Calculated properties

Formula  Space group  Case  Theory  Work function [eV]
TiTa2O6(001) slab  P42/mnm, #136  terminated by a half layer of TiO2, with TaO2 beneath  r²SCAN  3.83
ScPtP  Pnma  (210) surface, ending in P over Sc  r²SCAN  3.96
HfAu3(010) slab  Pmmn, #59  HfAu-terminated, with 2 Au beneath  r²SCAN  3.80
Fe4Ir(110) slab  I4/m, #87  Fe-terminated, with Fe and Ir beneath  r²SCAN  3.83